Simulation summary

Br⁻ + SiOBr dissociation channel of isolated SiOBr₂⁻ / ωB97M-V//ωB97X-D3(BJ) (remark: not checked against measurements) / ΔE of dissociation at 0 K 2.20 eV
gas-phase cleavage of the V⁺–F bond in VF⁺ to give V⁺ and F / ωB97M-V//ωB97X-D3(BJ) (remark: not checked against measurements) / ΔE of dissociation at 0 K 4.86 eV
gas-phase dissociation Mo(NtBu)2(NMe2)⁺ → Mo(NtBu)(NMe2) + NtBu⁺ (rearranged) / ωB97M-V//ωB97X-D3(BJ) (remark: not checked against measurements) / ΔE of dissociation at 0 K 4.25 eV
the gas-phase dissociation AlMe2(NEtMe)⁻ → AlMe(NEtMe)⁻ + CH3 / ωB97M-V//ωB97X-D3(BJ) (remark: not checked against measurements; the ion is at best metastable) / ΔE of dissociation at 0 K 2.31 eV
the gas-phase dissociation MoF4Cl2⁺ → MoF3Cl2 + F⁺ / ωB97M-V//ωB97X-D3(BJ) (remark: not checked against measurements) / ΔE of dissociation at 0 K 9.48 eV
the gas-phase dissociation CF3OCH3⁺ → CF3 + OCH3⁺ (rearranged), parent molecule: methyl trifluoromethyl ether / ωB97M-V//ωB97X-D3(BJ) (remark: not checked against measurements) / ΔE of dissociation at 0 K 0.30 eV
gas-phase dissociation NbO(OMe)2⁺ → Nb(OMe)2⁺ + O / ωB97M-V//ωB97X-D3(BJ) (remark: not checked against measurements; unsure, as CCSD(T) disagrees) / ΔE of dissociation at 0 K 6.55 eV
gas-phase dissociation NbCl4(SMe)⁻ → NbCl3(SMe)⁻ + Cl / ωB97M-V//ωB97X-D3(BJ) (remark: not checked against measurements) / ΔE of dissociation at 0 K 3.79 eV
gas-phase dissociation Sn(hmds)⁺ → Sn⁺ + hmds, hmds: bis(trimethylsilyl)amido / ωB97M-V//ωB97X-D3(BJ) (remark: not checked against measurements) / ΔE of dissociation at 0 K 4.54 eV
the gas-phase dissociation F2⁺ → F⁺ + F, parent molecule: fluorine / ωB97M-V//ωB97X-D3(BJ) (remark: not checked against measurements) / ΔE of dissociation at 0 K 3.48 eV
the gas-phase dissociation AlMe2(OH2)⁻ (in loosely held pieces) → AlMe(OH2) + CH3⁻ / ωB97M-V//ωB97X-D3(BJ) (remark: not checked against measurements) / ΔE of dissociation at 0 K 2.80 eV
the gas-phase dissociation ZnCl(acac)⁺ → ZnCl⁺ + acac, acac: acetylacetonato / ωB97M-V//ωB97X-D3(BJ) (remark: not checked against measurements) / ΔE of dissociation at 0 K 4.26 eV
gas-phase dissociation MeCp⁺ → C6H6 (SMILES CC1=CC=C[C]1) + H⁺, parent molecule: methylcyclopentadienyl radical / ωB97M-V//ωB97X-D3(BJ) (remark: not checked against measurements; a ground state's spin is unsure) / ΔE of dissociation at 0 K 10.34 eV
the gas-phase dissociation GeBrI⁻ → GeBr⁻ + I / ωB97M-V//ωB97X-D3(BJ) (remark: not checked against measurements) / ΔE of dissociation at 0 K 3.07 eV
the gas-phase dissociation SiF2I⁺ → SiFI + F⁺ / ωB97M-V//ωB97X-D3(BJ) (remark: not checked against measurements) / ΔE of dissociation at 0 K 13.88 eV
elimination of a neutral O atom from gaseous SeO(OH)₂⁻ (a loosely bound anionic complex) to form Se(OH)₂⁻ / ωB97M-V//ωB97X-D3(BJ) (remark: not checked against measurements) / ΔE of dissociation at 0 K 5.19 eV
gas-phase cleavage of the parent ion CF₃CF₂CHF₂⁺ into the fragment ion CF₃CF₂CHF⁺ and atomic F, parent molecule: 1,1,1,2,2,3,3-heptafluoropropane / ωB97M-V//ωB97X-D3(BJ) (remark: not checked against measurements) / ΔE of dissociation at 0 K 2.74 eV
dissociation of gaseous HfH₂F⁺ into HfHF and H⁺ / ωB97M-V//ωB97X-D3(BJ) (remark: not checked against measurements; spin-contaminated) / ΔE of dissociation at 0 K 9.19 eV
dissociation of gaseous SiCl₃(SH)⁺ into SiCl₂(SH) and Cl⁺ / ωB97M-V//ωB97X-D3(BJ) (remark: not checked against measurements) / ΔE of dissociation at 0 K 7.68 eV
gas-phase dissociation Ge(dmamp)2⁺ → Ge(dmamp) + dmamp⁺ (rearranged), dmamp: 1-dimethylamino-2-methyl-2-propoxo / ωB97M-V//ωB97X-D3(BJ) (remark: not checked against measurements) / ΔE of dissociation at 0 K 2.45 eV
gas-phase dissociation Mo(NtBu)Me2⁺ → Mo(NtBu)Me⁺ + CH3 / ωB97M-V//ωB97X-D3(BJ) (remark: not checked against measurements) / ΔE of dissociation at 0 K 2.65 eV
SiH₂(PH₃)⁺ → SiH₂⁺ + PH₃ (gas phase) / ωB97M-V//ωB97X-D3(BJ) (remark: not checked against measurements) / ΔE of dissociation at 0 K 2.49 eV
gas-phase dissociation BMe2(NCO)⁻ → BMe(NCO) + CH3⁻ / ωB97M-V//ωB97X-D3(BJ) (remark: not checked against measurements; the ion is at best metastable) / ΔE of dissociation at 0 K 4.07 eV
gas-phase dissociation NiF(dmamp)⁻ → NiF + dmamp⁻, dmamp: 1-dimethylamino-2-methyl-2-propoxo / ωB97M-V//ωB97X-D3(BJ) (remark: not checked against measurements) / ΔE of dissociation at 0 K 3.44 eV
gas-phase dissociation ZnEtPh⁺ → ZnEt⁺ + Ph / ωB97M-V//ωB97X-D3(BJ) (remark: not checked against measurements) / ΔE of dissociation at 0 K 2.05 eV
the gas-phase dissociation Se(OMe)2⁻ → Se(OMe)⁻ + OCH3 / ωB97M-V//ωB97X-D3(BJ) (remark: not checked against measurements) / ΔE of dissociation at 0 K 1.30 eV
dissociation of gaseous BFBr⁺ into BBr and F⁺ / ωB97M-V//ωB97X-D3(BJ) (remark: not checked against measurements) / ΔE of dissociation at 0 K 15.27 eV
gas-phase reaction SnH₃(NH₂)⁻ → SnH₃ + NH₂⁻ / ωB97M-V//ωB97X-D3(BJ) (remark: not checked against measurements; the ion is at best metastable) / ΔE of dissociation at 0 K 2.12 eV
gas-phase dissociation InCl2(NMe3)⁻ → InCl2⁻ + NMe3 / ωB97M-V//ωB97X-D3(BJ) (remark: not checked against measurements) / ΔE of dissociation at 0 K 0.47 eV
dissociation of gaseous HfCl(NH₃)⁺ into Hf(NH₃) and Cl⁺ / ωB97M-V//ωB97X-D3(BJ) (remark: not checked against measurements; spin-contaminated) / ΔE of dissociation at 0 K 12.80 eV
the gas-phase dissociation In(OMe)⁻ → In + OCH3⁻ / ωB97M-V//ωB97X-D3(BJ) (remark: not checked against measurements; more diffuse functions might bind the anion more) / ΔE of dissociation at 0 K 2.00 eV
gas-phase reaction MoCl₂I⁻ → MoCl₂⁻ + I / ωB97M-V//ωB97X-D3(BJ) (remark: not checked against measurements) / ΔE of dissociation at 0 K 2.88 eV